DFT results

- Σ75 (3 4̄ 0)/(2 1̄1 10) asymmetric GB (52.2°) of CsCl-type NiAl with Ni occupying Al sites, energetically preferred among the arrangements tried, N_antisite/A = 6.5 nm⁻²: PBEsol (remark: not checked against measurements; a lower structure may exist; may depend on the cell's size) segregation energy from a substitutional site in bulk NiAl (negative if bound) (mean per antisite atom) -0.47 eV